Relaxed structures from a DFT study of interstitial H in amorphous In-Si oxide (In:Si = 14:1)

They can include metastable forms and reference structures, such as a clean host or a free molecule. Learned potentials proposed many of the starting structures, and made any amorphous part.

A periodic cell (In56O92Si4), relaxed in r2SCAN:
152
Lattice="12.6699 0 0 0 12.6699 0 0 0 12.6699" pbc="T T T"
In 10.842 3.787 0.008
O 6.054 9.692 0.019
In 2.963 7.537 0.145
O 10.738 1.661 0.155
O 8.573 10.982 0.193
In 1.573 3.77 0.279
In 5.079 4.416 0.345
O 7.194 4.283 0.511
O 8.312 7.079 0.672
O 3.194 10.093 0.677
O 12.465 4.867 0.761
In 7.943 9.093 0.9
O 7.86 1.89 1.125
O 4.07 6.046 1.214
O 12.465 9.964 1.224
In 10.641 11.166 1.444
O 4.965 2.752 1.658
In 1.513 11.065 1.668
O 1.692 7.428 1.842
In 4.948 9.925 1.813
O 12.61 12.57 1.789
O 9.787 4.11 1.866
In 12.358 8.032 1.886
In 8.063 5.389 1.97
O 1.586 2.834 2.099
In 9.79 1.776 2.239
O 9.634 9.508 2.36
O 2.689 0.316 2.615
O 10.987 6.727 2.589
O 6.882 9.636 2.642
O 9.595 12.402 2.647
In 6.656 2.252 2.782
O 5.072 11.774 2.815
In 3.421 2.361 2.941
In 3.11 6.423 3.023
In 11.459 4.733 3.123
O 4.436 8.189 3.104
In 0.509 1.323 3.239
O 11.513 2.569 3.279
O 7.818 6.819 3.409
O 2.746 10.587 3.392
O 6.918 4.257 3.539
Si 3.639 11.98 3.481
O 3.436 4.474 3.731
In 9.608 7.811 3.702
In 8.387 10.889 3.692
O 0.06 9.068 3.817
O 8.475 1.986 3.912
O 0.515 5.527 4.115
In 6.414 8.115 4.156
O 5.224 2.052 4.37
O 1.995 2.102 4.714
O 0.527 12.394 4.743
O 10.03 5.249 4.791
In 3.313 9.101 4.753
In 5.185 4.176 4.859
O 8.231 9.063 4.929
O 7.477 12.27 4.911
In 8.541 3.821 4.959
In 1.675 4.132 5.114
O 2.646 7.102 5.113
In 0.378 7.458 5.084
In 12.184 10.656 5.125
O 3.775 12.358 5.056
O 10.071 11.23 5.163
O 10.778 8.012 5.408
O 5.281 9.365 5.373
O 5.638 6.395 5.637
In 5.742 0.319 5.75
In 9.203 0.639 5.77
In 1.996 0.353 6.049
O 1.583 9.594 5.98
O 9.584 2.658 6.276
O 6.783 4.15 6.316
O 3.447 4.468 6.378
In 9.581 9.573 6.481
In 10.295 6.309 6.619
O 0.401 3.807 6.774
Si 6.637 5.724 6.831
O 8.041 6.476 7.043
In 3.797 6.559 6.978
O 12.631 6.943 7.017
O 11.115 0.602 7.054
O 7.543 0.881 7.233
O 4.611 1.506 7.184
O 11.631 10.252 7.171
In 5.843 9.534 7.309
In 11.306 2.707 7.36
Si 2.3 9.838 7.433
O 5.603 11.556 7.442
O 3.606 8.809 7.476
O 2.604 11.433 7.488
O 1.773 1.402 7.805
In 3.145 2.971 7.791
O 8 9.997 7.793
O 10.894 4.904 8.035
O 10.035 7.97 8.014
O 5.623 5.796 8.092
In 6.352 2.308 8.269
In 0.452 5.303 8.297
In 12.02 8.513 8.463
In 11.419 11.874 8.572
O 2.666 6.198 8.692
O 1.347 9.386 8.675
In 7.409 11.993 8.659
In 4.101 12.415 8.687
In 8.178 7.94 8.948
O 7.662 3.706 8.961
O 6.14 8.341 8.972
O 4.578 3.344 9.304
O 1.671 3.752 9.31
O 10.732 2.651 9.438
O 9.479 12.208 9.495
O 5.836 0.707 9.58
In 9.566 4.396 9.617
O 0.177 6.908 9.672
In 1.133 1.728 9.834
In 2.267 7.927 9.843
O 11.419 10.005 9.899
In 6.444 4.994 9.986
O 4.079 10.707 9.995
O 12.217 0.391 10.111
O 8.308 6.103 10.106
O 2.962 0.674 10.312
In 3.263 4.808 10.353
O 7.159 10.894 10.415
In 9.928 1.273 10.742
In 5.545 9.354 10.688
O 8.783 8.667 10.874
In 9.434 10.605 10.895
In 4.627 1.768 11.103
O 3.917 8.076 11.065
O 10.831 5.342 11.201
O 5.008 5.588 11.223
O 7.982 1.123 11.491
O 6.251 2.969 11.506
O 9.017 3.372 11.597
In 12.662 6.419 11.734
In 9.557 6.951 11.737
O 1.268 8.368 11.675
In 12.512 9.878 11.717
In 3.298 11.536 11.706
O 0.591 2.343 11.777
O 1.956 5.679 11.818
O 3.43 3.337 11.998
O 11.065 11.491 12.099
In 6.899 12.095 12.13
O 1.271 11.585 12.168
Si 7.664 2.711 12.332
O 4.943 0.038 12.355
In 12.503 0.49 12.38
O 11.368 7.918 12.467
